Q: What does r2SCAN meta-GGA give for O GB diffusion in bcc Mo (along the Σ3(112)[11̄0] STGB) (remark: this method missed its lab check)?
A: The interstitial O migration energy along [11̄0] is 1.03 eV and the interstitial O migration energy along [111̄] is 1.34 eV.

Q: What does LAK on r²SCAN geometries give for an O atom (neighbours Zn at 1.88 Å (which has 4 O), In at 2.06 Å (5 O), In at 2.13 Å (6 O); 3.4 Å from the defect) at an O vacancy (charge +1; the missing O was bonded to 2 In and 1 Ga; nearest metals Ga at 1.3 Å, In at 1.9 Å, In at 2.7 Å, Ga at 3.3 Å and Zn at 3.6 Å) in amorphous InGaZnO4 of low density (5.53 g/cm³) (remark: a learned potential made the glass; this form is never the stable one in HSE06)?
A: The spin-up minus spin-down s-electron count in the atomic PAW sphere is 0.004 electrons and the p-projected spin density integrated over the atomic PAW sphere is 0.052 electrons.

Task: estimate the r2SCAN meta-GGA result for BaTiO3 (P4mm) (tetragonal perovskite structure, in shear on (001) along [010], other stresses relaxed) (remark: in r2SCAN the structure is unstable, or nearly so, even before it's strained).
Answer: d_min(Ti–O) at peak stress (neighbor pairs of the unstrained lattice) 1.78 Å, maximum Ti–O bond length at peak stress (bonds as defined in the unstrained crystal) 2.18 Å, d_min(Ba–O) at peak stress (neighbor pairs of the unstrained lattice) 2.71 Å and maximum Ba–O bond length at peak stress (bonds as defined in the unstrained crystal) 2.92 Å

Q: What does scalar-relativistic LDA give for an isolated Ar⁰–Y⁰ atom pair (lowest electronic state found, relative to the separate atoms) (remark: not checked against measurements)?
A: The energy relative to the separated atoms at R = 3.25 Å is -0.043 eV and the energy relative to the separated atoms at R = 3.5 Å is -0.055 eV.

Task: estimate the r²SCAN on HSE06 geometries result for C on O's site next to F on O's site in beta-Ga2O3 (C2/m) (charge 0, spin 1/2, on the O site with 3 Ga at a mean 1.91 Å and the O site with 3 Ga at a mean 1.87 Å, about C1 symmetry, nucleus: F with 2 Ga at 1.89 to 2.14 Å, part of the defect, 2.99 Å from the atom with the most spin) (remark: this charge is never the stable one; in a test radical the isotropic part was over 25% off the all-electron value).
Answer: a_iso(¹⁹F) 10.9 MHz and anisotropic ¹⁹F hyperfine constant b (A∥ = a + 2b) 7.95 MHz

Q: What does optB88-vdW//rev-vdW-DF2 give for the reaction RuCp2* + H* → Ru(Cp)* + CpH* on Al-terminated RuAl(100) (remark: the same calculation in rev-vdW-DF2 missed its lab check; the path may rise further; only an estimate, as no saddle converged)?
A: The activation energy Ea (reference: reactants adsorbed separately) is 1.76 eV.

Task: estimate the HSE06-D3(BJ) on r²SCAN+rVV10 geometries result for a stack of α-In2Se3-type In2S3 (fourfold side down), α-In2Se3-type In2S3 (fourfold side up) and α-In2Se3-type In2S3 (fourfold side down) (bottom to top) in AbBcA BcAaB AbBcA stacking (sites lettered from the bottom, anions in capitals) (remark: not checked against measurements).
Answer: electrostatic potential difference (vacuum above minus vacuum below) -1692.4 mV and out-of-plane 2D polarisation (positive upwards) -14.985 pC/m

Q: What does LAK ΔSCF on r²SCAN geometries give for a random atom in amorphous 2:1:1 indium-gallium-zinc oxide (defect-free) (remark: not checked against measurements; a learned potential made the glass)?
A: The Zn 2p ⟨ΔEb⟩ over 14 sites (zero at the mean Zn binding energy of the film without defects) is -0.11 eV, the ΔBE(Zn 2p) relative to the Zn mean in the defect-free film (min of 14 sites) is -0.50 eV, the Zn 2p BE shift vs. the defect-free film's Zn mean (highest of 14 sites) is 0.45 eV and the Zn 2p binding energy shift scatter (1σ, 14 sites) is 0.28 eV.

Task: estimate the r²SCAN+rVV10 result for a single Cl adatom on a clean TiN(111) slab terminated by Ti (remark: this method missed its lab check on barriers; the program warned about an electronic state; the slab's magnetism may be an artefact).
Answer: surface migration energy by the hopping mechanism, easiest direction 0.340 eV

Q: What does rev-vdW-DF2 give for Al(CH₃)ClI_ads → Al(CH₃)Cl_ads + I_ads on aluminum-terminated theta-phase CuAl₂(001) (remark: this method missed its lab check)?
A: The activation energy from the adsorbed reactant is 0.19 eV and the energy of the activated complex relative to the reactant in the gas phase is -1.63 eV.

Q: What does r2SCAN meta-GGA give for the recoil ejection of Cl from the surface of Cl/Ge(111) with one Cl atop every surface Ge atom (kick along the outward normal to the Cl atom, which has 1 Cl-Ge bond to the surface and is outermost, 1.25 nm² cell at 0 K) (remark: Bader's method divides the host's own bonds unreliably)?
A: The average Bader charge on the bonded Ge neighbours prior to recoil is 0.49 e.

Task: estimate the scalar-relativistic CCSD(T) result for an isolated O⁰–W⁰ atom pair (lowest electronic state found, head-on collision, by centre-of-mass energy) (remark: not checked against measurements).
Answer: internuclear separation at closest approach for E = 300 eV 0.675 Å, internuclear separation at closest approach for E = 1000 eV 0.4769 Å and internuclear separation at closest approach for E = 3000 eV 0.3248 Å

Q: What does r²SCAN+rVV10 give for a free-standing wurtzite (P6_3mc) GaN(101̄0) slab with 6 cation layers (2×1 cell, with 1 H2O taken up on each face per 33 Å² cell) (remark: not checked against measurements)?
A: The layer-averaged bond length for cation layer 1 (layer 1 outermost, both faces averaged) is 1.943 Å, the layer-averaged bond length for cation layer 2 (layer 1 outermost, both faces averaged) is 1.950 Å and the layer-averaged bond length for cation layer 3 (layer 1 outermost, both faces averaged) is 1.948 Å.

Task: estimate the CCSD(T)//ωB97X-D3(BJ) result for the gas-phase dissociation AlCl3(SMe2) → AlCl3 + Me2S (remark: not checked against measurements).
Answer: 0 K bond dissociation energy 1.24 eV

Task: estimate the RPBE//rev-vdW-DF2 result for H atom transfer from adsorbed SiH₂F₂ to the Si-terminated Mo₃Si(110) surface, leaving SiHF₂* (remark: not checked against measurements).
Answer: reaction energy at infinite separation of the adsorbed species 0.39 eV

Q: What does HISS give for amorphous indium zinc oxide (1:2 In:Zn) with one O replaced by Cl (at an O site originally bonded to Zn at 1.88 Å, In at 2.03 Å, In at 2.05 Å, Fermi level at the conduction band minimum, against ½Cl2 and ½O2) (remark: a learned potential made the glass; not checked against measurements; one site in one model; the ion has left its site, so it's more like an interstitial near a neutral vacancy; includes a lasting rearrangement of the glass)?
A: The E_f (q = -1) is 2.35 eV.

Task: estimate the transition-state theory on rev-vdW-DF2//r²SCAN+rVV10 result for tetrakis(dimethylamido)hafnium adsorbed on a full inhibitor layer of 1,2-ethanedithiol (bound by ethanedithiol → C2H4* + 2 S* + H2; 2.0 per nm²), less one molecule per cell, on clean (110) surface of tungsten (1.48 nm² cell, gas at 10 Pa) (remark: not checked against measurements; with estimated vibrations).
Answer: log10 of the fractional coverage of physisorbed or chemisorbed intact molecules in equilibrium with the gas at 250 °C, not counting reactions -7.1

Task: estimate the HISS result for the point defect Pt_Hf in HZO (#7) (net spin 1 μB at charge -5 and 0 μB at charge -6) (remark: it has rearranged away from the named sites; one charge is never the lowest (negative U); an unsure charge correction; such barriers missed their lab check, and real ones can be far lower).
Answer: classical activation energy for electron capture at charge -5, from the CC diagram 0.03 eV and ΔEb for e⁻ capture (Marcus), initial charge state -5 0.04 eV

Task: estimate the PBEsol (partly with r²SCAN force constants) + T-matrix and Boltzmann transport result for the point defect Mgᵢ in diamond cubic silicon (#227) (charge +2, no free-carrier scattering, 1e20 defects/cm³, 300 K, relaxation-time approximation) (remark: the same calculation in r2SCAN missed its lab check on dopants that give free carriers).
Answer: frequency below which phonons carry 50% of the heat 1.8 THz and phonon MFP Λ at κ_cum/κL = 50% 1200 nm

Q: What does DFT (PBEsol) give for Rb₃Au₇ (#65) (r2SCAN structure, axes a < c < b)?
A: The mean Fermi velocity vF is 7.89 ×10⁵ m/s.

Q: What does ωB97M-V without VV10//ωB97X-D3(BJ) give for gaseous HfCp(OH)3 (name: (cyclopentadienyl)trihydroxohafnium)?
A: The permanent dipole moment (PDM) is 2.32 D.

Q: What does PBE0-D3(BJ)//ωB97X-D3(BJ) give for the gas-phase ion-pair formation e⁻ + TaHF3 → TaHF2⁺ + F⁻ + e⁻ (remark: not checked against measurements)?
A: The Eth (thermochemical, 0 K) is 10.83 eV.

Q: What does r²SCAN molecular dynamics give for one impact of a neutral 6.8 eV Xe atom on pristine platinum (111) surface (incident at 30° from the normal, on a line that passes 1.38 Å from Pt at the top and 1.12 Å from Pt at the top, slab at 0 K, depths below the host's highest atom, negative above it) (remark: one trajectory, not a mean)?
A: The instantaneous depth of the bombarding particle 1.3 fs into the trajectory is -4.23 Å, the instantaneous depth of the bombarding particle 24 fs into the trajectory is -3.61 Å, the instantaneous depth of the bombarding particle 44.4 fs into the trajectory is -3.04 Å, the instantaneous depth of the bombarding particle 65 fs into the trajectory is -2.48 Å, the instantaneous depth of the bombarding particle 87.8 fs into the trajectory is -1.96 Å and the instantaneous depth of the bombarding particle 93.5 fs into the trajectory is -1.88 Å.

Task: estimate the HISS result for Ir on Hf's site in monoclinic HfO2 (P21/c) (net spin 0 μB at charge +1 and 1 μB at charge 0) (remark: the spin is unsure; a lower electronic state was found; the host also self-traps holes; such barriers missed their lab check, and real ones can be far lower).
Answer: classical activation energy for hole capture at charge 0, from the CC diagram 0.08 eV and non-radiative hole-capture barrier by Marcus theory, starting from charge state 0 0.02 eV

Q: What does r²SCAN ΔSCF on r²SCAN+rVV10 geometries give for a C atom (in C4H10AlO; bonded to H, O and 2 C) of reacted AlMe2(OiPr) (split into C4H10AlO (on Ru) and CH3 (on Ru)) on bare Ru(0001) (coverage 0.99 per nm²) (remark: not checked against measurements; other products may be lower)?
A: The core-level C 1s binding-energy shift (relative to C bonded to H, O and 2 C in gaseous AlMe2(OiPr), after adding the adsorbate-free surface's work function) is -0.88 eV, the initial-state part of the C 1s shift (relative to C bonded to H, O and 2 C in gaseous AlMe2(OiPr), after adding the adsorbate-free surface's work function) is 1.50 eV and the final-state (screening) part of the C 1s shift (relative to C bonded to H, O and 2 C in gaseous AlMe2(OiPr), after adding the adsorbate-free surface's work function) is -2.38 eV.

Task: estimate the DFT (PBEsol) result for fcc silver (remark: not checked against measurements).
Answer: EPC constant λ 0.122, electron–phonon transport coupling parameter 0.118 and logarithmic mean phonon energy, ω_log 12.8 meV
When it is measured, the electron–phonon coupling constant is 0.1 (point-contact (transport-like) lambda, free-electron model, point-contact spectroscopy).

Task: estimate the ωB97X-D3(BJ) result for gaseous MoCpCl2 (name: dichloro(cyclopentadienyl)molybdenum).
Answer: zero-point energy correction 2.386 eV

Task: estimate the rev-vdW-DF2//r²SCAN+rVV10 result for SiF4 adsorbed on fluorinated monoclinic ZrO2(-111), with 18.0 F per nm² (coverage 0.75 per nm², intact) (remark: not checked against measurements; the surface is metastable, as it has a lower form).
Answer: adsorption energy E_ads (negative = exothermic) -0.27 eV

Q: What does BEEF-vdW on rev-vdW-DF2 geometries give for an ordered monolayer of the phosphonic acid C18H39O3P (R-PO(OH)2 → RPO3H* + ½ H2, R = octadecyl) on pristine (110) facet of Ta (4.35 molecules per nm², 1 per cell) (remark: not checked against measurements)?
A: The ΔE_rxn per molecule (vs uncoated surface + gas, negative if favourable) is -3.90 eV and the work function of the bare surface is 5.01 eV.

Task: estimate the HSE06 on r²SCAN geometries result for an In atom (bonded to 5 O; to 6 O without the defect; 3.84 Å from the defect) at an O vacancy holding one H (charge -1; as H on metal; the missing O was bonded to 2 In and 2 Ga; nearest metals Ga at 1.8 Å, Ga at 2.2 Å, In at 2.3 Å, In at 2.3 Å and Ga at 3.4 Å) in amorphous 4:1:1 indium-gallium-zinc oxide (remark: such values missed their lab check, which had only other elements; a learned potential made the glass; the structure isn't a minimum in HSE06; it may ionize in a larger cell; metals trap two of the electrons, and in HSE06 such forms are almost never as stable as charge +1).
Answer: ¹¹⁵In quadrupolar coupling constant C_Q -248 MHz

Q: What does r²SCAN+rVV10 on rescaled rev-vdW-DF2 geometries give for the Al₃Sc(111) slab with one Ni atom substituted at the Sc site 4.9 Å below its Al/Sc-terminated surface (remark: the same calculation in rev-vdW-DF2 missed its lab check on pure metals)?
A: The substitutional defect formation energy E_f (μ_Ni from ferromagnetic bulk Ni, μ_Sc from bulk Sc) is 2.20 eV.

Q: What does TASK give for a stack of amorphous Al2O3 on SnO(001) (interface 1) (remark: one small model of the interface; the same calculation in HSE06 missed its lab check)?
A: The height of the SnO valence band maximum above that of amorphous Al₂O₃ is 2.58 eV and the conduction band offset (CBO) of amorphous Al₂O₃ relative to SnO, positive if the amorphous Al₂O₃ CBM is higher is 3.11 eV.